AgAlS2 (space group P3m1) by DFT-r2SCAN -> relative energy vs. the I-42d polymorph 73.86 meV/atom
orthorhombic SiS2 (space group Ibam) by r2SCAN+D3(BJ) -> relative energy vs. the I-42d polymorph -1.33 meV/atom
AgInTe2 (space group P-4m2) by DFT-HSE06 (remark: doubtful: it includes the strain energy of another functional's geometry) -> relative energy vs. the I-42d polymorph 10.49 meV/atom
CuInS2 (space group R3m) by WC -> relative energy vs. the I-42d polymorph 68.85 meV/atom